Calculated properties

## AlV [Cmmm]
r2SCAN results
density ρ: 4.45 g/cm3
energy relative to competing phases: -3 meV per atom
E_coh per atom: 4.44 eV atom⁻¹
DOS at the Fermi level: 0.37 per eV per atom

## AlMgO4Sc [R3m]
r2SCAN+rVV10 results
energy of the next band above the CBM at the same k-point, relative to the CBM: 0.44 eV
smallest separation ΔE_min to the next band for near-edge hole states: 0.19 eV
minimum eigenvalue of the hole effective-mass tensor: 2.14 m0
mh* along the heaviest direction: 3.02 m0
energy separation between the VBM and the opposite-spin valence band edge: 0.00 eV
separation ΔE between the top valence band and the next lower band at the hole band edge: 0.86 eV

## CuSScTe [P3m1]
HSE06 results
calculated minimum vertical gap between the valence and conduction bands: 1.58 eV

## BaBiCaGdO6 [P-1]
HSE06 results
calculated bandgap energy: 3.5 eV